First-principles data

According to one-shot HSE06 on r²SCAN+rVV10 orbitals and geometries, an antipolar Pbca HfO₂ (001) slab in vacuum (6 cation layers) (orientation given for a 10.0 × 5.2 × 5.0 Å bulk cell, uncapped, aluminum doping in the outermost cation plane, 2 Al in place of Hf with 1 oxygen vacancy per 52 Å² cell) (remark: not checked against measurements) has a ΔE_sol vs. corundum and monoclinic HfO₂ of 0.119 eV per Al. At the one-shot HSE06 on r²SCAN+rVV10 orbitals and geometries level, a freestanding anatase-phase (I41/amd) TiO₂ nanosheet with (101) faces and 6 cation layers ((2×1) surface supercell, unpassivated, 2 Al_Ti + 1 V_O per 39 Å², dopants in the central layers) (remark: not checked against measurements) shows a solution energy (taking up corundum and giving off rutile TiO2) of 0.824 eV per Al. According to PBEsol on r²SCAN+rVV10 geometries, a free-standing (-111) film of 6 cation layers cut from monoclinic (P21/c) ZrO2 (bare, doped with 1 Al for Zr and 1 F for O per 44 Å² cell, dopants in the middle layers) (remark: not checked against measurements) has an Al solution energy with corundum Al2O3 and HF as sources and monoclinic ZrO₂ and H₂O as sinks of 0.508 eV per Al and a magnitude of the doping-induced change in the vacuum-level step of 0.03 eV. According to r²SCAN+rVV10, a free-standing (0001) film of 7 cation layers cut from wurtzite (P63mc) GaN (2×2 cell, with 3 × (OH⁻ added on the positive face and H⁺ added on the negative face), doped with 1 Al for Ga per 35 Å² cell, dopants in the middle layers) (remark: not checked against measurements) has a solution energy (taking up wurtzite AlN and giving off wurtzite GaN) of 0.039 eV per Al.